Simulation summary

We ran GGA-PBE on ReO3-type AlF3 (R32 phase prior to relaxation) and found that its energy relative to the Pm-3m structure is 0.00 meV/atom.
When NaNbO3 in R3m is calculated with GGA-PBEsol, the energy relative to the Pm-3m structure is -7.20 meV/atom.
When SrHfO3 in P4/mbm is calculated with SCAN (remark: doubtful: it includes the strain energy of another functional's geometry), the energy relative to the Pm-3m structure is -17.95 meV/atom.
We ran GGA-PBE on tetragonal BaTiO3 in P4mm and found that its energy relative to the Pm-3m structure is -11.60 meV/atom.
When SrTiO3 in P4mm is calculated with rigid-ion Morse (force field), the energy relative to the Pm-3m structure is 0.00 meV/atom.
We ran r²SCAN on PbZrO3 in Amm2 and found that its energy relative to the Pm-3m structure is -47.72 meV/atom.
We ran DFT-LDA on cubic PbTiO3 in Pm-3m (Pmmm prior to relaxation) (remark: doubtful: it includes the strain energy of another functional's geometry) and found that its energy relative to the Pm-3m structure is 0.05 meV/atom.
When CsPbI3 in Amm2 is calculated with rSCAN (remark: doubtful: it includes the strain energy of another functional's geometry), the energy relative to the Pm-3m structure is -19.08 meV/atom.